Computed values

formula & symmetry & system & theory & remark & result \\
\hline
methyl-functionalized amorphous SiO$_{2}$ (model of SiOCH) with 2.8 Si-CH$_{3}$/nm² and 1.4 OH/nm² & - & inhibitor layer of dichlorodimethylsilane (bound by SiMe2Cl2 + H* → SiC2H6Cl* + HCl), slab cell with a surface area of 1.45 nm² & ωB97M-V//r2SCAN+rVV10 & r2SCAN+rVV10 missed its lab check on layers' densities and losses; another form might fill its gaps; one patch of a glass that a learned potential made; the slab may have a lower form; this layer may not form & ΔE$_{rxn}$ per added molecule, 0 → 0.7 nm⁻² -0.48 eV; ΔE$_{rxn}$ per added molecule, 0.7 → 1.4 nm⁻² 0.65 eV \\
W & Im$\bar{3}$m, No. 229 & O$_{i}$ defect & PBEsol & not checked against measurements & formation energy above that of the most favorable O site 0.00 eV \\